DFT results

La4 Rh3 Zn1 (space group Pmm2) | r²SCAN | shear modulus μ: 12.9 GPa | E: 36.2 GPa | Poisson's ratio: 0.41 | theoretical density: 7.86 g cm⁻³ | bulk modulus under hydrostatic loading: 65.3 GPa | AU: 1.7
Fe1 La1 Rh1 Si2 (space group I-4m2) | r²SCAN | shear modulus μ: 68.2 GPa | E: 170 GPa | Poisson's ratio: 0.24 | theoretical density: 6.81 g cm⁻³ | bulk modulus under hydrostatic loading: 108 GPa | AU: 0.39